monoclinic Tl2K2CsH5 (space group C2/m, monoclinic) by SevenNet-l3i5 (machine-learned potential) (remark: doubtful: it relaxed to a cell whose proportions differ from the given one's by over 8%) -> lowest optical phonon at the zone centre (negative if imaginary) 21.08 cm⁻¹
cubic RhSr2 (space group Fm-3m, cubic) by DFT (r2SCAN) -> volume 32.3 Å³ per atom